sinoite (N2OSi2), point defect V_O, charge +1, spin 1/2, about Cs symmetry, nucleus: N with 3 Si at 1.69 to 1.75 Å, 1.69 Å from the atom with the most spin, mean of 2 alike, the lower in isotropic coupling's size of 2 such by PBEsol on HSE06 geometries (remark: this charge is never the stable one) -> isotropic ¹⁴N hyperfine coupling a 12.0 MHz, axial ¹⁴N hyperfine coupling b (A∥ = a + 2b) 2.83 MHz, quadrupole coupling eQVzz/h of ¹⁴N -1.85 MHz, net spin on the atom (in its Voronoi cell) 0.057 electrons